Compound & Space group & Case & Functional & Traction (at a rigid opening of 0.25 Å) [GPa] & Traction (at a rigid opening of 0.45 Å) [GPa] & Traction (at a rigid opening of 0.65 Å) [GPa] & Traction (at a rigid opening of 0.9 Å) [GPa] & Traction (at a rigid opening of 1.4 Å) [GPa] & Traction (at a rigid opening of 2.2 Å) [GPa] \\
\hline
CoSi$_{2}$ & Fm-3m & cleavage along a (111) plane doped with Mn at Co sites, fluorite-type structure, 2.05 Mn per nm² or 1 per 4 primitive cells of the plane, neutral cell, cut between atomic planes 1.53 Å apart, with Si outermost on both sides & r2SCAN meta-GGA & 26.9 & 30.1 & 27.2 & 21.1 & 8.59 & 1.92 \\